Task: estimate the PET-OMat-S (machine-learned potential) result for MoNbSi2 (space group R-3m).
Answer: volume 16.4 Å³/atom

Task: estimate the PBE result for Ta2NbMoC4 (space group Cm) (+0.8% biaxial strain in the (001) plane).
Answer: volume 11.2 Å³/atom